Computed values

HfO2 (space group Pca21), pair made of an interstitial H atom and Y incorporated on the Hf sublattice, charge -1, spin 1/2, about C1 symmetry, nucleus: O with 4 Hf at 2.12 to 2.25 Å and 1 H at 2.32 Å, 2.32 Å from the atom with the most spin by r2SCAN on HSE06 geometries (remark: this charge is never the stable one; the electron may be partly the host's own) -> C_Q(¹⁷O) -1.37 MHz, atomic spin population (Voronoi partitioning) 0.043 electrons
β-Si3N4(0001) with 6.0 NH2 and 6.0 NH per nm², band of the antisymmetric N-H stretch of NH2 bonded to Hf (one mode per cell) at the reacting site before the step N-Hf(NH2)(NEtMe)2* + NH3 → N-Hf(NH2)2(NEtMe)* + HNEtMe (earlier: Hf(NEtMe)4 binds at N-H and loses NEtMe as HNEtMe, then NH3 replaces the grafted group's NEtMe with NH2, releasing HNEtMe), 1.5 nm² cell by PBEsol (remark: such values missed their lab check in r2SCAN+rVV10) -> harmonic frequency 3485 cm⁻¹
WS2, recoiling W atom, 2H, 6-fold S-coordinated, 150 atoms at 0 K, r2SCAN+rVV10 cell, knock-on direction ~3° off [10-10], 65° off a bond direction, 1.4 Å miss distance to the W atom 2.8 Å downstream by r2SCAN molecular dynamics -> max. PKA displacement (E_PKA = 6.91 eV) 0.88 angstrom, max. PKA displacement (E_PKA = 11.9 eV) 1.28 angstrom, max. PKA displacement (E_PKA = 17.2 eV) 1.89 angstrom, max. PKA displacement (E_PKA = 20.6 eV) 1.97 angstrom, max. PKA displacement (E_PKA = 24.8 eV) 2.09 angstrom, max. PKA displacement (E_PKA = 29.7 eV) 2.30 angstrom
α-cristobalite SiO2(101) with 4.9 single silanols per nm², band of the wag of CH2 bonded to two C (mixed with the C-C stretch of CH2 bonded to two C; C-C stretch of CH bonded to two C and Ir; the lower in wavenumber of 2 such; one mode per cell) at the reacting site after the step O-H* + Ir(MeCp)(chd) → O-Ir(chd)* + MeCpH (chd = 1,3-cyclohexadiene), 1.6 nm² cell by PBEsol (remark: not checked against measurements; the product may have lower forms) -> infrared intensity per cell for polarization perpendicular to the surface 0.5 km/mol
alpha-Al2O3, interstitial Ir atom, charge 0, spin 1/2, about C1 symmetry, nucleus: Al with 5 O at 1.80 to 2.02 Å, 2.4 Å from the atom with the most spin by HSE06 (remark: this charge is never the stable one) -> atomic spin population (Voronoi partitioning) -0.010 electrons, s-orbital spin population in the atom's PAW sphere -0.002 electrons, p-orbital spin population in the atom's PAW sphere -0.003 electrons, integrated d spin density inside the atomic PAW sphere -0.001 electrons
a-InGaZnO4 (cooling rate 3 K/ps), In atom (bonded to 5 O; 3.61 Å from the defect) at an O vacancy with one H 3.4 Å away (charge -1; as H on metal; the missing O was bonded to 2 Ga and 2 Zn; the metals nearest to the vacant site are Zn at 1.3 Å, Zn at 1.6 Å, Ga at 2.3 Å, In at 2.8 Å and Ga at 3.2 Å) by LAK on r2SCAN geometries (remark: such values missed their lab check, which had only other elements; a learned potential made the glass; it may ionize in a larger cell; metals trap two of the electrons, and in HSE06 such forms are almost never as stable as charge +1) -> C_Q(¹¹⁵In) 214 MHz
4H-SiC (space group P63mc), pair made of Ga incorporated on the Si sublattice and F incorporated on the C sublattice, 4H polytype, charge +1, spin 1/2, on the hexagonal site of Si and the quasi-cubic site of C, about C1 symmetry, nucleus: C with 4 Si at 1.85 to 1.89 Å, 1.85 Å from the atom with the most spin by PBEsol on HSE06 geometries (remark: this charge is never the stable one) -> ¹³C Fermi contact term a 1.32 MHz, anisotropic ¹³C HFC A_aniso (A∥ = A_iso + 2A_aniso) 3.41 MHz, atomic spin population (Voronoi partitioning) 0.036 electrons
H-covered Si(001)-2×1, band of the bend of GeH bonded to B, Ge and two Si (mixed with the Ge-B stretch of BH2 bonded to two Ge; 2 modes per cell) at the reacting site after the step BH3(g) + H* → BH2* + H2(g) (at a surface Ge atom next to Ge), 2.4 nm² cell by r2SCAN+rVV10 (remark: not checked against measurements; the product may have lower forms) -> infrared intensity per cell for polarization perpendicular to the surface 0.7 km/mol
NiSi (space group Pnma), O(i) diffusion by r2SCAN (remark: not checked against measurements) -> activation barrier for 3D migration neglecting zero-point vibrational energy 0.95 eV, ZPE-corrected migration barrier for 3D diffusion 0.91 eV
extra O atom at an interstitial site near the amorphous HfO2/amorphous Al2O3 interface, host a-Al2O3, depth from interface 2: 0.9 Å, bonded neighbors: 2 O at q = +2, 2 Al and 2 Hf at q = -2 by HSE06 (remark: one site in one model; its depth differs with its charge; this method missed its lab check) -> 17O isotropic hyperfine interaction at the main spin-bearing atom, charge state +1 -67.9 MHz
antipolar Pbca phase of Hf0.5Zr0.5O2 with 3.12% of anion sites occupied by N and 1.56% of O sites left vacant for charge compensation, film constrained in plane to the (111) net of the polar phase, biaxially strained by 0%, own lowest-energy orientation, alloy modeled by one Hf16Zr16O61N2 SQS by r2SCAN (remark: not checked against measurements) -> smallest pseudocubic lattice constant 5.049 angstrom, intermediate edge length of the pseudocubic cell 5.094 angstrom, maximum pseudocubic lattice parameter 5.252 angstrom
Co (space group P63/mmc), in biaxial tension in (10-10), equal strains in the plane, free along its normal by PBEsol -> perpendicular strain ε_⊥ at an in-plane biaxial strain of 0.8% -0.6 %, perpendicular strain ε_⊥ at an in-plane biaxial strain of 2% -1.5 %, perpendicular strain ε_⊥ at an in-plane biaxial strain of 4% -2.9 %, perpendicular strain ε_⊥ at an in-plane biaxial strain of 6% -4.3 %
fcc Rh Σ3(111)[1-10] symmetrical tilt grain boundary with Ag solute, Rh substitutional site, 2.2 Å off the boundary plane, 1 solute/0.75 nm² by r2SCAN (remark: this method missed its lab check) -> impurity segregation energy with respect to the substitutional position in bulk Rh (negative = attractive) -0.05 eV
a-In–Ga–Zn–O with cation ratio In:Ga:Zn = 2:1:3, Zn atom (bonded to 4 O; 3.04 Å from the defect) at interstitial H (charge +1; as a hydroxyl; nearest metals Ga at 2.2 Å, Zn at 2.4 Å, Zn at 2.6 Å, Ga at 2.9 Å and In at 2.9 Å) by HSE06 on r2SCAN geometries (remark: such values missed their lab check; a learned potential made the glass) -> ⁶⁷Zn NQCC (C_Q) -19.1 MHz
the reaction CH3OH* → CH3* + OH* on Ru(10-15) precovered with 1.8 PhEt per nm², 1.69 nm² cell, PhEt: ethylbenzene by harmonic transition-state theory on rev-vdW-DF2 (remark: this method missed its lab check on clean surfaces' barriers; only an estimate, as no saddle converged) -> log₁₀ of the forward rate constant k_f (s⁻¹) at 200 °C -2.1, log₁₀ of the forward rate constant k_f (s⁻¹) at 300 °C 0.6, log₁₀ of the forward rate constant k_f (s⁻¹) at 400 °C 2.5, 300 °C reverse rate constant per site at unit coverages, log10(k/s⁻¹) -11.8, base-10 logarithm of the reaction probability per incident gas molecule at 300 °C, if not blocked by the layer -10.1
AlN(10-10) surface with each top-layer Al capped by one OH and each top-layer N by one H, band of the antisymmetric Al-N stretch of NH bonded to three Al (2 modes per cell) at the reacting site before the step O-H* + MoO2Cl2 → O-MoO2Cl* + HCl, 0.9 nm² supercell by PBEsol (remark: less sure, as it couples to atoms that were held) -> intensity-weighted ⟨ν̃_harm⟩ 644 cm⁻¹